First-principles data

Q: What does r²SCAN give for YCo4B4 (P42/nmc) (remark: the magnetic order is undecided)?
A: The net magnetic moment is 0.00 μB per atom.

Task: estimate the r²SCAN result for Th2O2SeS (P4mm).
Answer: net magnetic moment 0.00 μB per atom

Q: What does HSE06 give for O3-NaScO₂?
A: The net magnetic moment is 0.00 μB per atom.

Task: estimate the r²SCAN result for Co₃AuN (Pm3̄m, cubic).
Answer: net magnetic moment 1.01 μB per atom

Task: estimate the r²SCAN result for Tl₂Sb₂TeSe₃ (Cm, monoclinic).
Answer: net magnetic moment 0.00 μB per atom

Q: What does r²SCAN give for zirconium silicon sulfide (R3̄m, rhombohedral)?
A: The net magnetic moment is 0.00 μB per atom.

Task: estimate the r2SCAN+rVV10 result for Zr₂WO₆F₂ (Cmm2, orthorhombic).
Answer: net magnetic moment 0.00 μB per atom

Task: estimate the vdW-DF3-opt2 result for cadmium phosphorus triselenide (R3̄, rhombohedral).
Answer: net magnetic moment 0.00 μB per atom

Q: What does r2SCAN+rVV10 give for Zn₃SbBr₃ (Pm, monoclinic)?
A: The net magnetic moment is 0.00 μB per atom.

Q: What does r2SCAN+rVV10 give for LiAgCrO₄ (R3, rhombohedral)?
A: The net magnetic moment is 0.00 μB per atom.

Q: What does r2SCAN+rVV10 give for Zn₃PI₃ (Pm, monoclinic)?
A: The net magnetic moment is 0.00 μB per atom.

Task: estimate the r2SCAN+rVV10 result for NaLiAg2Te2 (Pmc21).
Answer: net magnetic moment 0.00 μB per atom